Formula  Symmetry  System  Theory  Remark  Result
t-phase (P42/nmc) HfO2 with Si dopants on 12.5% of cation sites filling adjacent cation planes in turn, planes normal to b in the polar phase  -  supercell of Hf28Si4O64, σ_ij = 0 for all components  DFT-r2SCAN  not checked against measurements  smallest pseudocubic lattice constant 4.974 Å; intermediate pseudocubic lattice parameter 5.043 Å; longest pseudocubic lattice parameter 5.151 Å
gas-phase reaction Al(C2H5)2F → Al(C2H5)2 + F  -  -  ωB97M(2)//PBE0-D3(BJ)  not checked against measurements  Δ_rH(298 K) 665.7 kJ/mol
Si dangling bond back-bonded to two N and one O near the Si2N2O/Si(001) interface  -  3.4 Å into the amorphous Si2N2O from interface 2, total charge 0, reaction: Si-H + HF → Si-F + H2  HISS + transition-state theory with a kT/h prefactor  one path at one site in one model; the reactants have a lower arrangement; not checked against measurements  log10 of the ZPE-corrected forward rate constant in s⁻¹ at 125 °C -6.3; log10 of the ZPE-corrected forward rate constant in s⁻¹ at 400 °C 1.8
Si2H6 adsorbed on Si-terminated MnP-type RhSi(011) (axes b < a < c)  -  -  optB88-vdW//rev-vdW-DF2  the same calculation in rev-vdW-DF2 missed its lab check on binding energies; some starts fell apart, so it may be short-lived  harmonic Gibbs free energy of adsorption at 10 Pa and 200 °C 0.50 eV; harmonic Gibbs free energy of adsorption at 10 Pa and 300 °C 0.76 eV; harmonic Gibbs free energy of adsorption at 10 Pa and 400 °C 1.03 eV
indium zinc oxide (amorphous, 1 In per 3 Zn)  -  Zn atom (with a share of the trapped electrons; neighbours O at 1.98, 2.01 and 2.01 Å; nearest metal Zn at 2.45 Å; 2.57 Å from the defect) at interstitial H (charge -1; as a hydroxyl; nearest metals Zn at 2.3 Å, Zn at 2.5 Å, Zn at 2.6 Å, In at 2.7 Å and Zn at 3.0 Å)  LAK on r²SCAN geometries  such values missed their lab check; a learned potential made the glass; it may ionize in a larger cell; metals trap two of the electrons, and in HSE06 such forms are almost never as stable as charge +1  ⁶⁷Zn quadrupole coupling C_Q (eQV_zz/h) -12.4 MHz; asymmetry parameter η of the electric field gradient tensor 0.53
rock-salt ZrN  -  N-vacancy-assisted migration of N-site P, path: the lowest for long-range travel  DFT-PBEsol  a rival form or path lies close; not checked against measurements  energy barrier to migration with the cell volume changed hydrostatically by -1.5% 3.911 eV; energy barrier to migration with the cell volume changed hydrostatically by +1.5% 3.725 eV; diffusion barrier with -2% equibiaxial strain applied in the (001) plane (most favourable orientation) 3.638 eV; diffusion barrier with +2% equibiaxial strain applied in the (001) plane (most favourable orientation) 3.093 eV; minimum hopping barrier among orientations at ε = -1% under uniaxial stress σ ∥ [100] 3.630 eV; minimum hopping barrier among orientations at ε = +1% under uniaxial stress σ ∥ [100] 3.656 eV
antipolar orthorhombic (Pbca) ZrO2 with Y on 3.12% of the cation sites, Ga on 3.12% of the cation sites and compensating vacancies on 1.56% of the O sites  -  stress-free, one quasi-random Zr30YGaO63 cell  DFT-r2SCAN  not checked against measurements  smallest pseudocubic lattice constant 5.053 Å; intermediate pseudocubic lattice parameter 5.110 Å; longest pseudocubic lattice parameter 5.265 Å
H at the coincidence interface of Cu(111) with N-terminated WC-type TaN(0001)  -  substituting for Cu 1.8 Å from the interface plane, one solute atom per 0.66 nm², matched at 4:3 surface cells, rotated by 30°, TaN strained by -0.6% and -0.6%  DFT-r2SCAN  not checked against measurements; an idealized interface, with no sites tried inside the TaN; the solute relaxes over 1 Å off that site  E_seg vs. interstitial solute in bulk Cu (E_seg < 0: segregation favored) 0.20 eV
a free-standing (101) film of 10 cation layers cut from tetragonal (P42/nmc) Hf0.5Zr0.5O2  -  indexed on a 3.6 × 3.6 × 5.2 Å cell, Hf and Zr in alternate planes, bare  r²SCAN+rVV10  not checked against measurements  surface formation energy (mean of both faces) 1.5 J/m^2; energy with respect to the bulk monoclinic (P21/c) phase 307.1 meV per cation; energy of the parent bulk crystal relative to the bulk monoclinic (P21/c) phase 94.9 meV per cation; magnitude of the vacuum potential step across the slab 0.02 eV
pristine W(110)  -  H2 adsorbed, supercell area of 1.13 nm²  optB88-vdW//r²SCAN+rVV10  not checked against measurements; the adsorbed molecule has a nearly broken bond  adsorption energy for molecular (undissociated) adsorption, negative if favourable -0.35 eV
polar orthorhombic ZrO2 (space group 29) with cation-site Er at 6.25% and compensating O vacancies on 1.56% of the O sublattice  -  coherently strained (111) film, -2% biaxial, disorder represented by one Zr30Er2O63 quasirandom cell, single ferroelectric domain, 1-axis long, 3-axis parallel to the fluorite-referenced polarization  DFT (LDA)  not checked against measurements  stiffness tensor element c11 413 GPa; stiffness tensor element c22 393 GPa; stiffness tensor element c33 373 GPa; stiffness tensor element c23 140 GPa; stiffness tensor element c13 156 GPa; stiffness tensor element c12 193 GPa
antipolar orthorhombic (Pbca) ZrO2 with Sc on 6.25% of the cation sites and compensating vacancies on 1.56% of the O sites  -  clamped to the polar phase's (001) plane at -1% biaxial strain, in its own lowest orientation, one quasi-random Zr30Sc2O63 cell  HSE06 on r²SCAN+rVV10 geometries  not checked against measurements  ΔE_HOMO relative to the polar Pca2_1 film, aligned at the anions -0.11 eV; CBO with respect to the polar Pca21 film, aligned at the anions -0.07 eV
amorphous InGaZnO4 of low density (5.53 g/cm³)  -  Zn atom (bonded to 4 O; to 5 O without the defect; 2.64 Å from the defect) at an O vacancy (charge 0; the missing O was bonded to 1 In, 1 Ga and 2 Zn; nearest metals Ga at 1.6 Å, Zn at 1.8 Å, In at 2.2 Å, Zn at 2.6 Å and Ga at 3.5 Å)  DFT-r2SCAN  such values missed their lab check; a learned potential made the glass  ⁶⁷Zn quadrupole coupling C_Q (eQV_zz/h) -13.8 MHz; asymmetry parameter η of the electric field gradient tensor 0.50
R3m-phase InGaZnO4 doped on the Ga site at Ti/(Ti + Ga) = 25 at.% (3.1×10²¹ Ti atoms/cm³)  -  periodically doped crystal, Ga and Zn segregated by layer, neutral dopants, cell held at the pristine r2SCAN size and shape, no spin-orbit interaction  DFT-r2SCAN  the same calculation in HSE06 missed its lab check; the band is ill-defined, so it's taken as rigid; dopant states pin the Fermi level, so the carrier count is an estimate  Fermi energy measured from the top of the valence band 3.500 eV; energy upshift ΔE of the fundamental absorption edge 1.777 eV
gas-phase dissociation IrCp(CO)(N2)⁻ (in loosely held pieces) → IrCp(N2)⁻ + CO  -  -  ωB97M-V//ωB97X-D3(BJ)  not checked against measurements  ΔE_diss(0 K) 1.84 eV
homogeneous gas-phase silylation step WF6 + Si2H6 → W(SiH3)F5 + SiH3F  -  -  CCSD(T)//ωB97X-D3(BJ)  not checked against measurements; its basis overbinds saddles with such heavy atoms, so the barrier is probably too low  activation enthalpy ΔH‡ at 298 K for the singlet pathway from isolated reactants 196.6 kJ/mol
organosilicate glass (SiCOH) with one methyl group to each Si (modelled as Si22C22O33H66)  -  reaction Si-O + NH3 → Si-NH2 + H-O of one molecule with one Si-O bond, at one 1.63 Å bond picked for a low transition state, with the attacked Si bonded to 3 O and 1 C, and the leaving O to 2 Si at an angle of 140° to the bond  r²SCAN+rVV10  the glass is a bond-switching model; other bonds change too  ΔE_ZPE (free gas + empty glass → pre-reactive complex) 0.13 eV
Ca–Re pair (neutral atoms, isolated)  -  pair energy minus the sum of the isolated-atom energies, lowest state found  scalar-relativistic Hartree-Fock  not checked against measurements; lacks spin-orbit coupling, which matters here  interaction energy at a separation of 1.6 Å 14.19 eV; interaction energy at a separation of 1.8 Å 7.886 eV; interaction energy at a separation of 2 Å 5.094 eV; interaction energy at a separation of 2.2 Å 3.466 eV; interaction energy at a separation of 2.4 Å 2.186 eV
bare NiAl(110) surface  -  N atom (bonded to O, and to 2 Ni and Al of the surface) of intact adsorbed NO, surface coverage 1.08 nm⁻²  r²SCAN+rVV10  -  bond length d(N-O) 1.42 Å; nitrogen–nickel bond distance to the surface 1.88 Å; nitrogen–aluminum bond distance to the surface 1.93 Å; vertical distance above the highest heavy atom of the adsorbate-free surface 0.5 Å
the gas-phase ion-pair formation e⁻ + BClI → BCl⁺ + I⁻ + e⁻  -  -  B2GP-PLYP-D3(BJ)//ωB97X-D3(BJ)  not checked against measurements  thermodynamic threshold (T = 0 K) 8.79 eV
O-precovered Ru(0001) (0.25 ML, hcp sites, 2×2)  -  F atom (bonded to Ta; one of 4 alike) of intact adsorbed TaF5, surface coverage 0.99 nm⁻²  r²SCAN on r²SCAN+rVV10 geometries  -  atoms-in-molecules (AIM) charge on F in the ground state -0.67 e; Bader charge on F in the core-hole state, including the charge of the hole 0.01 e; number of electrons gained by the adsorbate on core-hole formation from Bader analysis, which overestimates the charge transfer 0.42; peak-to-peak variation of the initial-state fluorine 1s shift among like atoms 0.35 eV
Ge  Fd-3m  antimony on a germanium site at a coherent twin boundary (CTB) on (111), defect charge 0, associated carrier present (high-doping regime), vs. its site in the bulk  HSE06 on r²SCAN geometries (VASP)  not checked against measurements; the cell has little or no gap  site energy at 1.2 Å from the fault center (hexagonal stacking) -0.053 eV; segregation energy in a cubic-stacked layer 2.1 Å from the fault centre -0.035 eV
bare TiN(100) surface  -  reaction MoO2Cl2 → MoO2Cl2* (between the inhibitors) at a full inhibitor layer of acetylacetone (enol) (bound by Hacac → C5H7O2* + ½ H2; 3.4 per nm²), less one molecule per cell,, supercell area 1.78 nm², p_gas = 10 Pa  transition-state theory on optB88-vdW//r²SCAN+rVV10  not checked against measurements; from a constrained structure, not a true saddle; the adsorbed precursor is ionized, so this holds only at about one per cell; the top may be a constrained point on the way into the layer; with estimated vibrations  lg(r_net / s⁻¹) per site, competing pathways excluded, T = 250 °C 4.2; lg(r_net / s⁻¹) per site, competing pathways excluded, T = 400 °C 4.1; lg(r_net / s⁻¹) per site, competing pathways excluded, T = 550 °C 3.9
AlMe2Cl adsorbed on bare C54-TiSi2(001)  -  associative (non-dissociative) adsorption at 0.64 nm⁻²  r²SCAN+rVV10  the thin slab distorts; the surface is metastable, as it has a lower form; at best metastable, as a reacted form is lower in r2SCAN+rVV10  adsorbate net charge from Bader analysis -0.05 e; adsorbate-induced work-function shift, Δφ 0.08 eV
antipolar o-ZrO2 (Pbca) containing 6.25% Y and 3.12% Ge on a cation basis plus compensating V_O on 1.56% of the O sublattice  -  fully relaxed, single Zr29Y2GeO63 SQS  r²SCAN+rVV10  not checked against measurements  total energy difference with respect to the polar Pca2_1 polymorph -8.0 meV per formula unit
the gas-phase reaction HfEt(NMe2)3 → HfEt(NMe2)2 + NMe2  -  -  a collision-limit estimate on PBE0-D3(BJ)  not checked against measurements  maximum possible log10 k∞ at 200 °C, k∞ in s⁻¹ -22.7; maximum possible log10 k∞ at 300 °C, k∞ in s⁻¹ -15.2; maximum possible log10 k∞ at 400 °C, k∞ in s⁻¹ -10.0
initially clean α-Al2O3(0001) surface after adsorption of 7.3 HCl molecules per nm²  -  removal of one surface atom as AlCl3(g), cell area 1.37 nm²  RPBE//r²SCAN+rVV10  not checked against measurements; a rebuilt layer, which a real surface needn't reach; an upper bound  energy required for removal at the least strongly held site found, any ligands being taken from the surface 0.22 eV
Rh/h-BN free-standing monolayer with a pentagon-heptagon grain boundary, tilt angle 21.8°, homoelemental N-N bonds (one Rh atom)  -  TS for passing through the sheet  r²SCAN+rVV10  the highest hop lies on one face, not in the crossing  sheet deformation energy 2.16 eV
Cu–Bi pair (neutral atoms, isolated)  -  lowest electronic state found, classical scattering, repulsive part of the potential, vs. center-of-mass energy  scalar-relativistic LDA  not checked against measurements  MTCS at 100 eV 4.70 Å²; MTCS at 300 eV 3.07 Å²; MTCS at 1000 eV 1.74 Å²; MTCS at 3000 eV 0.964 Å²
monoclinic Ga2O3  -  Cl_O defect, Wyckoff position 4i, 3-fold coordinated by Ga, average bond length 1.91 Å  DD-RSH-CAM + a hydrogenic model with r²SCAN's band mass  the host's gap may be too wide; this method missed its lab check  donor level (0/+1) above E_v 5.71 eV; donor level (0/+1) below E_c 0.03 eV
threefold-coordinated Ga atom with one dangling bond and three N neighbours, near the interface between Al2SiO5 and GaN(0001)  -  0.9 Å into the GaN from interface 1, the Ga face, (0001), of GaN against Al2SiO5, total charge 0, reaction: Ga• + HF → Ga-F + H  DFT-r2SCAN  one path at one site in one model; the start is hardly a minimum; not checked against measurements  activation energy of the forward reaction 0.03 eV; ΔE_rxn -0.64 eV
interstitial O at the coincidence interface of C54 TiSi2(001) with Ti-terminated TiN(111)  -  one solute atom per 1.38 nm², matched at 7:19 surface cells, rotated by 4.2°, TiN strained by -3.1% and -3.6%, with a the shortest axis and c the longest  DFT-r2SCAN  not checked against measurements; an idealized interface, with no sites tried inside the TiN; may not be fully relaxed; the host has moments that may be an artifact; the interface was relaxed in a higher electronic state; the conductor would break within itself first  E_seg,FS (interstitial site in bulk TiSi2, solute on the TiSi2 fracture surface, negative if favourable) -3.00 eV